DFT results

With transition-state theory on optB88-vdW//r2SCAN+rVV10, we obtain for the reaction O-H* + Hf(MeCp)2Me(OMe) → O-Hf(MeCp)2(OMe)* + CH4 (Hf(MeCp)2Me(OMe) = methoxo(methyl)bis(methylcyclopentadienyl)hafnium) at a full inhibitor layer of trimethoxy(propyl)silane (bound by Si(nPr)(OMe)3 + H* → SiC5H13O2* + CH4O; 2.8 per nm²), less one molecule per cell, on amorphous SiO2 with 4.1 OH per nm² (1.45 nm² cell, gas at 10 Pa) (remark: not checked against measurements; a spectator ligand has slipped on or left its metal; an unconfirmed saddle; one patch of a glass that a learned potential made; the separated products may be too high; the slab has a lower form; with estimated vibrations) a log10 of the net turnover frequency in s⁻¹ at 150 °C, neglecting competing reactions of -2.2, a log10 of the net turnover frequency in s⁻¹ at 250 °C, neglecting competing reactions of -2.4 and a log10 of the net turnover frequency in s⁻¹ at 350 °C, neglecting competing reactions of -2.4.
With transition-state theory on optB88-vdW//r2SCAN+rVV10, we obtain for the reaction RuCp2 → C10H9Ru* + H* (by C-H scission; RuCp2 = bis(cyclopentadienyl)ruthenium) at a full inhibitor layer of 3-hexyne (bound by hexyne → C6H9* + ½ H2; 2.7 per nm²) on bare Cu(111) slab (1.48 nm² cell, gas at 10 Pa) (remark: not checked against measurements; an unconfirmed saddle; assumes that the H is carried off; the inhibitors move aside, over an unknown barrier; with estimated vibrations) a log10 of the net turnover frequency in s⁻¹ at 150 °C, neglecting competing reactions of -15.9, a log10 of the net turnover frequency in s⁻¹ at 250 °C, neglecting competing reactions of -12.9 and a log10 of the net turnover frequency in s⁻¹ at 350 °C, neglecting competing reactions of -10.7.
Calculations on the reaction N-H* + Si(nPr)Cl3 → N-Si(nPr)Cl2* + HCl (Si(nPr)Cl3 = trichloro(propyl)silane) on amorphous Si3N4 with 4.3 NH2 and 4.3 NH per 100 Å² of surface (1.16 nm² cell, gas at 10 Pa) with transition-state theory on ωB97M-V//r2SCAN+rVV10 (remark: r2SCAN+rVV10 missed its lab check on sticking probabilities; its edge-sharing tetrahedra may be unusually reactive; one patch of a glass that a learned potential made; the slab has a lower form) yield a log10 of the net turnover frequency in s⁻¹ at 150 °C, neglecting competing reactions of -1.2, a log10 of the net turnover frequency in s⁻¹ at 250 °C, neglecting competing reactions of -1.6, a log10 of the net turnover frequency in s⁻¹ at 350 °C, neglecting competing reactions of -1.8 and a log10 of the net turnover frequency in s⁻¹ at 450 °C, neglecting competing reactions of -1.9.
Calculations on the reaction [C5H14NSi]* + Hf(NEtMe)4 → NEtMe* + [C5H14NSi]Hf(NEtMe)3* (Hf(NEtMe)4 = tetrakis(ethylmethylamido)hafnium) at a full inhibitor layer of (dimethylamino)trimethylsilane (bound by SiMe3(NMe2) → SiC5H14N* + ½ H2; 1.9 per nm²) on bare Ru(0001) slab (1.57 nm² cell, gas at 10 Pa) with transition-state theory on rev-vdW-DF2//r2SCAN+rVV10 (remark: not checked against measurements; from a constrained structure, not a true saddle; with estimated vibrations) yield a log10 of the net turnover frequency in s⁻¹ at 150 °C, neglecting competing reactions of -34.4, a log10 of the net turnover frequency in s⁻¹ at 250 °C, neglecting competing reactions of -29.1 and a log10 of the net turnover frequency in s⁻¹ at 350 °C, neglecting competing reactions of -25.5.
Calculations on the reaction O-H* + HfI4 → O-HfI3* + HI at a full inhibitor layer of trimethoxy(propyl)silane (bound by Si(nPr)(OMe)3 + H* → SiC5H13O2* + CH4O; 2.5 per nm²) on amorphous HfO2 surface with an OH density of 6.7 nm⁻² (1.19 nm² cell, gas at 10 Pa) with transition-state theory on r2SCAN+rVV10 (remark: not checked against measurements; an unconfirmed saddle; one patch of a glass that a learned potential made; the separated products may be too high; with estimated vibrations) yield a log10 of the net turnover frequency in s⁻¹ at 150 °C, neglecting competing reactions of -3.7, a log10 of the net turnover frequency in s⁻¹ at 250 °C, neglecting competing reactions of -3.4 and a log10 of the net turnover frequency in s⁻¹ at 350 °C, neglecting competing reactions of -3.1.
With transition-state theory on r2SCAN+rVV10, we obtain for the reaction Mo(CO)6 → Mo(CO)5* + CO* at a full inhibitor layer of ethanethiol (bound by EtSH → C2H5S* + ½ H2; 6.1 per nm²) on bare W(110) slab (1.48 nm² cell, gas at 10 Pa) (remark: not checked against measurements; the inhibitors move aside, over an unknown barrier; with estimated vibrations) a log10 of the net turnover frequency in s⁻¹ at 150 °C, neglecting competing reactions of -26.2, a log10 of the net turnover frequency in s⁻¹ at 250 °C, neglecting competing reactions of -21.7 and a log10 of the net turnover frequency in s⁻¹ at 350 °C, neglecting competing reactions of -18.6.
With transition-state theory on optB88-vdW//r2SCAN+rVV10, we obtain for the reaction O-H* + Mo(NtBu)2(NMe2)2 → O-Mo(NtBu)2(NMe2)* + HNMe2 (Mo(NtBu)2(NMe2)2 = bis(tert-butylimido)bis(dimethylamido)molybdenum) at a full inhibitor layer of aniline (bound by aniline + OH* → C6H6N* + H2O; 4.5 per nm²), less one molecule per cell, on amorphous Al2O3 surface with an OH density of 7.2 nm⁻² (1.11 nm² cell, gas at 10 Pa) (remark: not checked against measurements; crowded by its periodic images; from a constrained structure, not a true saddle; one patch of a glass that a learned potential made; the final products' energy is unknown; the slab has a lower form; with estimated vibrations) a log10 of the net turnover frequency in s⁻¹ at 150 °C, neglecting competing reactions of -66.2, a log10 of the net turnover frequency in s⁻¹ at 250 °C, neglecting competing reactions of -54.6 and a log10 of the net turnover frequency in s⁻¹ at 350 °C, neglecting competing reactions of -46.7.